Computed values

1. antiferrodistortive STO, Os-for-Ti substitution (Os_Ti), charge 0, spin 1, about C1 symmetry, nucleus: O with 1 Ti at 1.89 Å, 1 Os at 2.00 Å and 3 Sr at 2.74 to 2.80 Å, 2.0 Å from the atom with the most spin: HSE06 (remark: some of the distortion may be the host's own) isotropic ¹⁷O hyperfine coupling a 0.37 MHz, axial ¹⁷O hyperfine coupling b (A∥ = a + 2b) -2.55 MHz, quadrupole coupling eQVzz/h of ¹⁷O -3.61 MHz, field-gradient asymmetry η 0.16, net spin on the atom (in its Voronoi cell) 0.043 electrons, net p spin on the atom (in its PAW sphere) 0.020 electrons
2. corundum (aluminum oxide), defect pair of a Ge-for-Al substitution and a Cl-for-O substitution (Ge_Al–Cl_O), charge +1, spin 1/2, about C1 symmetry, nucleus: O with 3 Al at 1.83 to 1.97 Å and 1 Ge at 2.01 Å, 2.01 Å from the atom with the most spin: PBEsol on HSE06 geometries (remark: this charge is never the stable one) isotropic ¹⁷O hyperfine coupling a -114 MHz, axial ¹⁷O hyperfine coupling b (A∥ = a + 2b) -20.5 MHz, quadrupole coupling eQVzz/h of ¹⁷O 2.42 MHz, net spin on the atom (in its Voronoi cell) 0.128 electrons
3. monoclinic ZrO2 (P21/c), Ge on Zr's site next to a vacancy of O, charge +1, spin 1/2, on the O site with 3 Zr at a mean 2.09 Å, about C1 symmetry, nucleus: O with 3 Zr at 2.04 to 2.21 Å, 2.81 Å from the atom with the most spin: r²SCAN on HSE06 geometries (remark: this charge is never the stable one; in a test radical the isotropic part was over 25% off the all-electron value) isotropic ¹⁷O hyperfine coupling a -35.5 MHz, axial ¹⁷O hyperfine coupling b (A∥ = a + 2b) -8.49 MHz
4. monoclinic hafnia, defect pair of a Sn-for-Hf substitution and a Lu-for-Hf substitution (Sn_Hf–Lu_Hf), charge +1, spin 1, about C1 symmetry, nucleus: O with 3 Hf at 2.03 to 2.16 Å, 2.79 Å from the atom with the most spin: DD-PBE0 on HSE06 geometries isotropic ¹⁷O hyperfine coupling a -3.53 MHz, axial ¹⁷O hyperfine coupling b (A∥ = a + 2b) -4.51 MHz, quadrupole coupling eQVzz/h of ¹⁷O -1.23 MHz, net spin on the atom (in its Voronoi cell) 0.051 electrons
5. rutile germania (P4_2/mnm), defect pair of a missing Ge atom and a Si-for-Ge substitution (v_Ge–Si_Ge), charge -2, spin 1, about C1 symmetry, nucleus: O with 3 Ge at 1.86 to 1.93 Å, 2.56 Å from the atom with the most spin: HSE06 isotropic ¹⁷O hyperfine coupling a -2.56 MHz, axial ¹⁷O hyperfine coupling b (A∥ = a + 2b) -2.21 MHz, quadrupole coupling eQVzz/h of ¹⁷O 7.60 MHz, field-gradient asymmetry η 0.11, net spin on the atom (in its Voronoi cell) 0.022 electrons, net s spin on the atom (in its PAW sphere) 0.001 electrons
6. hexagonal lanthana (P-3m1), Zr-for-La substitution (Zr_La), charge 0, spin 1/2, about Cs symmetry, nucleus: O with 1 Zr at 2.15 Å and 3 La at 2.32 to 2.37 Å, 2.15 Å from the atom with the most spin: DD-PBE0 on HSE06 geometries (remark: this charge is never the stable one) isotropic ¹⁷O hyperfine coupling a -6.22 MHz, axial ¹⁷O hyperfine coupling b (A∥ = a + 2b) -6.05 MHz, net spin on the atom (in its Voronoi cell) 0.072 electrons
7. beta-Ga2O3 (C2/m), Be on Ga's site next to Ca on Ga's site, charge -1, spin 1/2, on the Ga site with 4 O at a mean 1.84 Å and the Ga site with 6 O at a mean 2.00 Å, about C1 symmetry, nucleus: O with 1 Be at 1.63 Å and 2 Ga at 1.84 to 1.93 Å, 2.41 Å from the atom with the most spin: HSE06 isotropic ¹⁷O hyperfine coupling a -19.6 MHz, axial ¹⁷O hyperfine coupling b (A∥ = a + 2b) -18.1 MHz, quadrupole coupling eQVzz/h of ¹⁷O 4.76 MHz, field-gradient asymmetry η 0.42, net spin on the atom (in its Voronoi cell) 0.103 electrons, net s spin on the atom (in its PAW sphere) 0.003 electrons
8. HfSiO4 (I41/amd), Ni on Hf's site, charge -2, spin 1, about C2v symmetry, nucleus: O with 1 Si at 1.61 Å, 1 Hf at 2.16 Å and 1 Ni at 2.20 Å, 2.2 Å from the atom with the most spin, mean of 2 alike: HSE06 isotropic ¹⁷O hyperfine coupling a -13.6 MHz, axial ¹⁷O hyperfine coupling b (A∥ = a + 2b) -2.18 MHz, net spin on the atom (in its Voronoi cell) 0.018 electrons, net s spin on the atom (in its PAW sphere) 0.003 electrons, net p spin on the atom (in its PAW sphere) 0.014 electrons
9. wurtzite zinc(II) oxide, Pd-for-Zn substitution (Pd_Zn), charge +2, spin 1, about C3v symmetry, nucleus: O with 4 Zn at 1.94 to 1.98 Å, 4.97 Å from the atom with the most spin, mean of 6 alike: PBEsol on HSE06 geometries isotropic ¹⁷O hyperfine coupling a -1.30 MHz, axial ¹⁷O hyperfine coupling b (A∥ = a + 2b) -1.55 MHz, quadrupole coupling eQVzz/h of ¹⁷O -0.42 MHz, net spin on the atom (in its Voronoi cell) 0.018 electrons
10. bixbyite indium(III) oxide, defect pair of a Zn-for-In substitution and a Ga-for-In substitution (Zn_In–Ga_In), charge 0, spin 1/2, on the In site with 6 O at a mean 2.18 Å and the In site with 6 O at a mean 2.19 Å, about C1 symmetry, nucleus: O with 4 In at 2.13 to 2.27 Å, 2.71 Å from the atom with the most spin: DD-PBE0 on HSE06 geometries (remark: a lower, rearranged state exists) isotropic ¹⁷O hyperfine coupling a -8.06 MHz, axial ¹⁷O hyperfine coupling b (A∥ = a + 2b) -10.9 MHz, quadrupole coupling eQVzz/h of ¹⁷O -1.28 MHz, net spin on the atom (in its Voronoi cell) 0.059 electrons
11. zircon (ZrSiO4), oxygen divacancy (v_O–v_O), charge -1, spin 1/2, about C2 symmetry, nucleus: O with 1 Si at 1.61 Å and 2 Zr at 2.21 to 2.24 Å, 2.24 Å from the atom with the most spin, mean of 2 alike: DD-PBE0 on HSE06 geometries (remark: this charge is never the stable one) isotropic ¹⁷O hyperfine coupling a 3.68 MHz, axial ¹⁷O hyperfine coupling b (A∥ = a + 2b) -1.80 MHz, net spin on the atom (in its Voronoi cell) 0.034 electrons
12. alpha-quartz SiO2 (P3221), C on Si's site next to Zr on Si's site, charge -1, spin 1/2, about C1 symmetry, nucleus: O with 2 Si at 1.60 Å, 2.72 Å from the atom with the most spin: DD-PBE0 on HSE06 geometries (remark: a lower, rearranged state exists) isotropic ¹⁷O hyperfine coupling a -7.38 MHz, axial ¹⁷O hyperfine coupling b (A∥ = a + 2b) -2.38 MHz, quadrupole coupling eQVzz/h of ¹⁷O -5.41 MHz, net spin on the atom (in its Voronoi cell) 0.022 electrons
13. HZO (Pc), defect pair of a F-for-O substitution and a C-for-O substitution (F_O–C_O), polar orthorhombic phase, Hf and Zr in alternate (001) planes, charge -2, spin 1/2, on the O site with 1 Hf and 2 Zr at a mean 2.11 Å and the O site with 2 Hf and 2 Zr at a mean 2.19 Å, about C1 symmetry, nucleus: O with 2 Zr at 2.01 to 2.20 Å and 1 Hf at 2.08 Å, 2.2 Å from the atom with the most spin: HSE06 isotropic ¹⁷O hyperfine coupling a -5.72 MHz, axial ¹⁷O hyperfine coupling b (A∥ = a + 2b) -3.93 MHz, quadrupole coupling eQVzz/h of ¹⁷O 1.96 MHz, field-gradient asymmetry η 0.40, net spin on the atom (in its Voronoi cell) 0.058 electrons, net s spin on the atom (in its PAW sphere) 0.001 electrons
14. anatase (titania), Cr-for-Ti substitution (Cr_Ti), charge -1, spin 3/2, about D2d symmetry, nucleus: O with 2 Ti at 1.87 to 1.95 Å and 1 Cr at 1.97 Å, 1.97 Å from the atom with the most spin, mean of 4 alike: PBEsol on HSE06 geometries isotropic ¹⁷O hyperfine coupling a 1.74 MHz, axial ¹⁷O hyperfine coupling b (A∥ = a + 2b) 0.95 MHz, quadrupole coupling eQVzz/h of ¹⁷O -1.74 MHz, net spin on the atom (in its Voronoi cell) 0.021 electrons
15. cubic Y2O3 (Ia-3), Hf on Y's site next to interstitial O, charge 0, spin 1/2, on the Y site with 6 O at a mean 2.28 Å, about C1 symmetry, nucleus: O with 1 Hf at 2.14 Å and 3 Y at 2.22 to 2.34 Å, 2.51 Å from the atom with the most spin: DD-PBE0 on HSE06 geometries (remark: this charge is never the stable one) isotropic ¹⁷O hyperfine coupling a -3.61 MHz, axial ¹⁷O hyperfine coupling b (A∥ = a + 2b) -3.27 MHz, quadrupole coupling eQVzz/h of ¹⁷O -1.85 MHz, net spin on the atom (in its Voronoi cell) 0.015 electrons